DFT results

| compound | space group | functional | min. optical phonon freq. at Γ (imag. as negative) [cm⁻¹] | ε∞ (isotropic average) | polarization-averaged long-wavelength refractive index | linear birefringence (e-ray index minus o-ray index) |
|---|---|---|---|---|---|---|
| K3LuTa2O8 | P-3m1 | GGA-PBEsol | -33.62 | 3.221 | 1.795 | 0.034 |